DFT results

Compound	Functional	Remark	Result
cubic CuI(100)/tetragonal CdSnAs2(100) heterojunction, lattice match 2	r²SCAN+rVV10	not checked against measurements	valence-band offset (film minus the substrate) -0.04 eV; conduction-band offset (film minus the substrate) 1.49 eV
tetragonal Cr5B3(001) on an orthorhombic BaI2(100) substrate	r²SCAN+rVV10	this method failed a lab check: work of separation	W_sep 1.25 J/m^2
crystalline Nb3TiC4 on amorphous HfO2 with 7 O/nm² between them	r²SCAN	a learned potential made the glass; this method failed its lab check	EWF 4.068 eV
fcc Ag(111) on an orthorhombic Si2CN4(100) substrate	r²SCAN+rVV10	this method failed a lab check: work of separation	W_sep 0.90 J/m^2